1. TaNbRh4Al6 (I4/mmm, no. 139): DFT (PBEsol) aggregate compressional wave velocity VP 6.196 km s⁻¹, transverse elastic wave velocity in the polycrystal 3.412 km s⁻¹, Debye characteristic temperature from elastic data 467.6 K
2. WNb2C3 (Amm2, no. 38): PET-OMat-S (machine-learned potential) enthalpy of formation -0.17 eV/atom
3. BaSnS2 (Pm): HSE06 hybrid DFT enthalpy of formation -1.38 eV/atom
4. Cu3Au-type Pt3Sn, +1% equibiaxial strain in (001): DFT (PBEsol) lowest ω_opt(Γ) (< 0 if imaginary) 83.77 cm^-1
5. cubic strontium difluoride: r2SCAN meta-GGA (remark: without LO-TO splitting) ω_max(Γ) 288 cm^-1 [experimental value: highest zone-centre phonon 383 cm⁻¹ (fluorite, 300 K)]
6. Ga2AlIn2Sb5 (R3m): r2SCAN meta-GGA enthalpy of formation -0.22 eV/atom
7. Zn4S2SeTe (Pm), -0.8% uniaxial strain along [100]: DD-RSH-CAM theoretical bandgap energy 2.45 eV
8. CdPbTeO6 (P312, no. 149): SevenNet-l3i5 (machine-learned potential) compression modulus 95 GPa
9. Li2SiS3 (Cc): HSE06 hybrid DFT average volume per atom 19.5 Å³/atom
10. Ti3MoN2 (Imma, no. 74), using the HfTi3N2 cell parameters: DFT (PBEsol) near-Fermi-level density of states (DOS, window half-width ≈ 0.4 eV) 0.701 states/eV per atom
11. HfTiRuPtSb2 (Cc, no. 9), [010] axis strained uniaxially by +1.6%: DSH+SOC theoretical smallest valence-to-conduction band gap at the same k-point 1.423 eV
12. CaMg5As4 (P-3m1, no. 164): DFT (PBEsol) average volume per atom 22.0 Å³/atom
13. Nb4Cu3 (P6/mmm): HSE06 hybrid DFT near-Fermi-level density of states (DOS, window half-width ≈ 0.2 eV) 0.698 states/eV per atom
14. SrMg2Se3 (Immm, no. 71): HSE06 hybrid DFT CBM effective mass 0.17 m_e
15. NaScTe2 (R-3m, no. 166): PET-OMat-S (machine-learned potential) average volume per atom 29.4 Å³/atom
16. ordered Pt5Sn0.5Ge0.5 (P-1, no. 2): HSE06 hybrid DFT theoretical bandgap energy 0.00 eV
17. AlB2-type yttrium diboride: r2SCAN+SOC near-Fermi-level density of states (DOS, window half-width ≈ 0.4 eV) 0.298 states/eV per atom
18. LiGaSnS4 (I-4, no. 82): DFT (PBEsol) lowest ω_opt(Γ) (< 0 if imaginary) 93.78 cm^-1, one-third of the trace of the high-frequency dielectric tensor 5.632, n_avg (long-wavelength limit, mean over directions) 2.373, ne − no 0.105
19. Fr2Li2Hg2Te3Se (C2): r2SCAN meta-GGA mean separation ⟨d⟩ between selenium and its 4 closest neighbors 2.703 angstrom, mean separation ⟨d⟩ between tellurium and its 4 closest neighbors 2.883 angstrom
20. SrBiSe3 (C2/m): PET-OMat-S (machine-learned potential) VRH shear modulus G 5.47 GPa, polycrystalline Young's modulus (Hill) 15.04 GPa, Poisson's ratio (Hill) 0.375, aggregate compressional wave velocity VP 2.321 km s⁻¹, transverse elastic wave velocity in the polycrystal 1.038 km s⁻¹, Debye characteristic temperature from elastic data 106.7 K
21. ordered Hf0.75Ti0.25P (P3m1, no. 156): r2SCAN+rVV10 average volume per atom 17.2 Å³/atom
22. Ag2CdSiS4 (Pmn21): r2SCAN meta-GGA average volume per atom 22.2 Å³/atom
23. Mg8Ir2MnCu (P422, no. 89): LDA+SOC (remark: not the ground state) magnetic moment per atom 0.34 μ_B/atom
24. SrAu2 (Fd-3m, no. 227), using the SrPd2 cell parameters: WC near-Fermi-level density of states (DOS, window half-width ≈ 0.2 eV) 0.576 states/eV per atom